DFT results

α-NbPd<sub>3</sub>, +2.4% (001) biaxial strain | DFT-r2SCAN | density of states within about 0.2 eV of the Fermi level 0.479 states/eV per atom | mean Fermi velocity 4.501 10⁵ m/s | energy relative to the unstrained cell 14.81 meV/atom | mean in-plane stress, positive in tension 6.198 GPa
Ag<sub>2</sub>HgSSnTe<sub>3</sub> in Cc | mBJ (remark: doubtful: the gap is so narrow that the bands may be crossed or inverted) | calculated band gap 0.11 eV
AlFeRuTi in F-43m | PBEsol+DMFT | calculated band gap 0.00 eV
Ga<sub>7</sub>Pt<sub>2</sub>Sc in I4/mmm | vdW-DF3-opt1 | density of states within about 0.2 eV of the Fermi level 0.283 states/eV per atom
stannous selenide (SnSe) in I4/m, (001) plane strained biaxially by +1.6%, remaining dimensions unchanged | DFT-PBEsol | calculated band gap 0.80 eV [experimental value: unstrained SnSe (Pnma): band gap = 0.9 eV (indirect)]
C<sub>5</sub>H<sub>4</sub>N<sub>2</sub>O<sub>3</sub>S<sub>2</sub> in P-1 | r2SCAN+D3(BJ) (remark: doubtful) | hole mass (harmonic mean over directions) 1.846 m_e
SrInAgSSe2 in Cmcm | evGW@r2SCAN | calculated smallest direct gap 1.389 eV
Sr3V2O8 in C2 | DFT (LDA) (remark: doubtful) | mean electron effective mass 1.93 electron masses